Crystal; System; Functional; Remark; Mo 3d5/2 binding energy (referenced to the Fermi level, calibrated to one measured line) [eV]; XPS chemical shift of Mo 3d5/2 from the substrate component [eV]; Mo 3d5/2 core-level shift excluding final-state screening, relative to the same line of the substrate [eV]; Mo 3d5/2 XPS shift due to final-state effects, measured from the substrate's own peak [eV]
Mo(110) with half a monolayer of O adsorbed at three-fold hollows in a (2×1) pattern; "surface Mo atom (bonded to 2 O and 10 Mo, and to O of the adsorbate; 1.1 Å below the adsorbate-free surface's top heavy atom) beside intact adsorbed CF3COOH, surface coverage 0.89 nm⁻²"; r²SCAN ΔSCF on r²SCAN+rVV10 geometries; "its lab check passed, but had no case like this; at best metastable, as a reacted form is lower"; 228.38; 0.49; 0.55; -0.06